{"formula": "amorphous B0.6Al0.4Ox", "xc": "r2SCAN with HSE06's shift", "remark": "a learned potential made the glass", "calculated Tauc gap energy ET [eV]": 6.874, "n at 633 nm": 1.551}
{"formula": "amorphous Te0.45Sb0.28Ge0.21Si0.06", "xc": "r2SCAN with HSE06's shift", "remark": "a learned potential made the glass; this method failed a lab check: Tauc gap, between like materials", "calculated Tauc gap energy ET [eV]": 0.580}
{"formula": "amorphous As35Se35Te30", "xc": "r2SCAN with HSE06's shift", "remark": "a learned potential made the glass; this method failed a lab check: Tauc gap, between like materials", "calculated Tauc gap energy ET [eV]": 0.985}
{"formula": "(SiO₂)₀.₆₈₄(B₂O₃)₀.₁₉₁(P₂O₅)₀.₁₂₅ glass", "xc": "r2SCAN with HSE06's shift", "remark": "a learned potential made the glass", "calculated Tauc gap energy ET [eV]": 7.779, "n at 633 nm": 1.484}
{"formula": "amorphous Se0.48As0.35In0.17", "xc": "r2SCAN with HSE06's shift", "remark": "a learned potential made the glass; this method failed a lab check: Tauc gap, between like materials", "calculated Tauc gap energy ET [eV]": 1.285}
{"formula": "amorphous In0.49Zn0.22Sn0.17W0.12O1.66", "xc": "r2SCAN with HSE06's shift", "remark": "a learned potential made the glass", "calculated Tauc gap energy ET [eV]": 2.951, "n at 633 nm": 2.096}
{"formula": "amorphous Ti38Nb36Ge26 oxide", "xc": "r2SCAN with HSE06's shift", "remark": "a learned potential made the glass", "calculated Tauc gap energy ET [eV]": 4.269, "n at 633 nm": 2.108}
{"formula": "amorphous Nb43Ti40La17 oxide", "xc": "r2SCAN with HSE06's shift", "remark": "a learned potential made the glass", "calculated Tauc gap energy ET [eV]": 4.221, "n at 633 nm": 2.250}